According to r2SCAN, wurtzite ZnO with Sc on 12.5% of the cation sites and compensating vacancies on 6.25% of the cation sites (stress-free, one quasi-random Zn39Sc6O48 cell) (remark: not checked against measurements) has a c-axis longitudinal acoustic velocity with piezoelectric stiffening of 5.76 km s⁻¹.

According to r2SCAN, wurtzite GaN with Sr on 4.17% of the cation sites and Ge on 4.17% of the cation sites (stress-free, one quasi-random Ga44Sr2Ge2N48 cell) (remark: not checked against measurements) has a c-axis longitudinal acoustic velocity with piezoelectric stiffening of 7.81 km s⁻¹.

At the r2SCAN level, wurtzite-structure GaN containing 16.7 at.% beryllium and 16.7 at.% germanium relative to total cations (zero stress, one Ga32Be8Ge8N48 special quasirandom structure (SQS)) (remark: not checked against measurements) shows a c-axis longitudinal acoustic velocity with piezoelectric stiffening of 8.36 km s⁻¹.

At the LDA level, hexagonal wurtzite ZnO having Na on 8.33% of its cation sites and compensating vacancies on 4.17% of its O sites (zero stress, one Zn44Na4O46 special quasirandom structure (SQS)) (remark: not checked against measurements) shows a c-axis longitudinal acoustic velocity with piezoelectric stiffening of 6.09 km s⁻¹.